DFT results

We ran HSE06 ΔSCF on r2SCAN+rVV10 geometries on an F atom (bonded to W, and to Hf of the surface) of intact adsorbed WF6 on fluorinated monoclinic HfO2(-111), with 18.3 F per nm² (coverage 0.76 per nm²) (remark: its lab check passed, but had no case like this; the surface is metastable, as it has a lower form; a bond of the surface opens) and found that its EB(F 1s) (adsorbate-free surface E_vac = 0, calibrated to one experimental line) is 693.48 eV.
When the band of the antisymmetric In-C stretch of CH3 bonded to In (mixed with the bend of OH bonded to In and Si; one mode per cell) at the reacting site after the step O-SiMe3* + InMe3 → O-InMe2* + SiMe4 (earlier: SiMe3(NMe2) binds at O-H and loses NMe2 as HNMe2) on SiO₂(101) (α-cristobalite, 4.9 single silanols/nm²) (1.6 nm² per periodic cell) is calculated with r2SCAN+rVV10 (remark: such values missed their lab check in r2SCAN+rVV10; the product may have lower forms; less sure, as it couples to atoms that were held), the harmonic vibrational wavenumber ν̃ is 542 cm⁻¹.
When the CH₂CH₂OH adsorbate on Rh(111) precovered with ethylcyclopentadienyl at an areal density of 1.9 nm⁻² (slab cell with a surface area of 1.57 nm²) is calculated with rev-vdW-DF2 (remark: this method missed its lab check on clean surfaces; the clean surface's cell may differ in width), the weakening of adsorption relative to the clean surface (positive if weaker) is 0.18 eV.
When a Si atom (in SiH2; bonded to 2 H, and to O and Si of the surface) of reacted SiH2 (turned into H3OSi (with OH from the slab, on Si)) on Si(100)(2×1) with 0.5 ML OH and 0.5 ML H paired on each dimer, with OH confined to one side of the row (adsorbed at a surface density of 0.85 × 10¹⁴ per cm²) is calculated with PBEsol ΔSCF on r2SCAN+rVV10 geometries (remark: not checked against measurements; the surface is metastable, as it has a lower form; other products may be lower), the Si 2p3/2 chemical shift referenced to the silicon atom bonded to 2 H in the free SiH₂ molecule is -3.45 eV.
When phosphorus at a Σ7 (321)[1̄11] symmetrical tilt grain boundary in face-centered cubic iridium (substituted for Ir, areal solute concentration 3.62 atoms/nm²) is calculated with PBEsol + SOC + Landauer transport (remark: the same calculation in r2SCAN missed its lab check on pure metals' clean boundaries; the solute changed the boundary's structure; may not be converged), the ΔRA relative to the clean boundary is 0.056 fΩ m², the resistance-area product is 0.799 fΩ m², the mean probability of electron backscattering at the interface is 60.4 % and the Landauer G/A is 0.7559 ×10¹⁵ S/m².
When a Zn atom (neighbours O at 1.91, 1.93 and 2.01 Å; nearest metal Zn at 2.90 Å; 2.15 Å from the defect) at an O vacancy with one H 3.5 Å away (charge 0; as H on metal; the missing O was bonded to 1 In, 1 Ga and 2 Zn; the metals nearest to the vacant site are Zn at 1.6 Å, Ga at 2.1 Å, Zn at 2.2 Å, Zn at 2.2 Å and Zn at 3.6 Å) in amorphous InGaZnO4 is calculated with LAK on r2SCAN geometries (remark: not checked against measurements; a learned potential made the glass; the isotropic part lacks core polarization; this form is never the stable one in HSE06), the isotropic ⁶⁷Zn hyperfine coupling constant is 8.0 MHz, the ⁶⁷Zn hyperfine tensor eigenvalue closest to zero is 4.8 MHz, the ⁶⁷Zn HFC tensor principal value of intermediate magnitude is 6.1 MHz and the principal ⁶⁷Zn HFCC (largest in magnitude) is 13.3 MHz.
We ran DD-r2SCAN on B on C's site next to S on C's site in 4H-SiC (P63mc) (in its lowest form at each charge) (remark: not checked against measurements) and found that its relaxation volume at charge -1, Fermi level at the top of the valence band is 16.1 Å^3, its relaxation volume of the defect with charge -1, electron chemical potential at the CBM is 15.7 Å^3, its dE_f/dε_∥ ((001) biaxial strain, tension positive, charge state -1, EF = E_VBM) is -425 meV/%, its lowest slope of formation energy vs. tensile strain among defect orientations, uniaxial stress along [100], charge -1, Fermi level at the valence band maximum is -184 meV/% and its upper limit over orientations of the formation energy vs. tensile strain slope, uniaxial stress along [100], charge -1, Fermi energy at the valence band edge is -142 meV/%.
We ran r2SCAN+rVV10 on acetic acid adsorbed on fluorinated α-Al2O3(1-102), with 8.2 terminal F and 8.2 bridging F per nm² (not dissociated, surface concentration 0.82E14 cm-2) (remark: the surface is metastable, as it has a lower form; a bond of the surface opens) and found that its shortest bond from adsorbate O to surface Al is 1.76 Å, its shortest H-bond distance r(H···F), adsorbate O-H donor is 1.61 Å, its largest change in C–O bond distance upon adsorption is -0.071 Å, its largest change in O–H bond distance upon adsorption is 0.029 Å and its largest adsorption-induced change in C-C bond length is -0.025 Å.
We ran RPBE//rev-vdW-DF2 on the reaction N2O* → NO* + N* on Mo(110) precovered with 10.7 O per nm² (1.12 nm² cell) (remark: the layer has a lower arrangement that the search missed; the barrier may be far too high, as the path may not begin at the reactant's lowest pose; the layer rearranges into a higher form than its reference, and a lower one may exist; the barrier may be far too high, as the top wasn't joined to the reactant; no saddle, as the path falls straight to the products) and found that its Ea,app along the proposed path (gas-phase reactant as reference) is 0.01 eV.
We ran r2SCAN+rVV10 on an isolated slab with 8 metal-atom layers built from bulk ferroelectric Pca21 ZrO₂ in the (101) orientation (c as the polar axis, uptake of 3 H₂O per surface in a 37 Å² cell) (remark: not checked against measurements; the bare film is only metastable; it may have no barrier to the lower form; sensitive to the arrangement of H; only metastable) and found that its IE shift vs. bare film (from bulk Ev, avg. of both faces) is -0.46 eV.
When the reaction Al* + 3 F* + HCOOH(g) → Al vacancy + AlF2(HCOO)(g) + HF(g) at a top Al atom (originally bonded to 5 F) on α-AlF3(11-20) (1.39 nm² cell) is calculated with RPBE//r2SCAN+rVV10 (remark: r2SCAN+rVV10 missed its lab check on which materials etch), the ΔE_rxn per atom removed (overall reaction) is 2.06 eV.